Compound, Symmetry, Case, Method, Result
YFe2GeSi, I4mm, (001)-plane biaxial strain: -0.75%, DFT-PBEsol, lattice constant a 3.908 Å; lattice constant c 9.747 Å; density 6.723 g/cm³; mean distance to the nearest neighbour 2.409 Å; shortest distance from Si to its first shell of neighbours 2.233 Å; longest distance from Si to its first shell of neighbours 2.233 Å
CdZn2OTe2, Imm2, -, DFT-r2SCAN, lattice constant a 4.043 Å; lattice constant b 4.227 Å; lattice constant c 16.42 Å; density 6.088 g/cm³; mean distance to the nearest neighbour 2.394 Å; mean distance from O to its 4 nearest neighbours 2.209 Å
RaNiBr6, R-3m, -, DFT-r2SCAN, lattice constant a 9.988 Å; lattice constant c 8.325 Å; density 5.293 g/cm³; mean distance to the nearest neighbour 2.536 Å
KNa4CuO2Se, P4/mmm, -, DFT-HSE06, lattice constant a 4.627 Å; lattice constant c 8.811 Å; density 2.689 g/cm³; mean distance to the nearest neighbour 2.288 Å
MgLaPt2Al2, P-3m1, -, DFT-r2SCAN, lattice constant a 4.378 Å; lattice constant c 7.164 Å; density 8.481 g/cm³; mean distance to the nearest neighbour 2.711 Å
Sr2Cr3As2O2, I-4m2, at 4 GPa, DFT-r2SCAN, lattice constant a 4.020 Å; lattice constant c 17.94 Å; density 5.876 g/cm³; mean distance to the nearest neighbour 2.361 Å; shortest distance from Cr to its first shell of neighbours 2.010 Å; longest distance from Cr to its first shell of neighbours 2.519 Å
ZnAt2, P-3m1, -, HSE06+D3, lattice constant a 4.166 Å; lattice constant c 7.098 Å; density 7.553 g/cm³; mean distance to the nearest neighbour 2.935 Å
LaScIn2O6, R-3, -0.8% strain applied along the [11-20] axis, DFT-r2SCAN, lattice constant a 5.530 Å; lattice constant c 17.20 Å; density 5.604 g/cm³; mean distance to the nearest neighbour 2.147 Å; shortest distance from In to its first shell of neighbours 2.108 Å; longest distance from In to its first shell of neighbours 2.304 Å